Simulation summary

Sr3PtAu (Cmmm); r²SCAN; heat of formation -0.65 eV/atom